DFT results

* GaFe₂N₃(010) surface (Imm2, #44), 18.9 Å thin film: GGA-PBE (remark: doubtful) average nearest-neighbor distance 1.829 Å, height difference between the highest and lowest nuclei in the film 17.81 Å, smallest interatomic separation 1.713 Å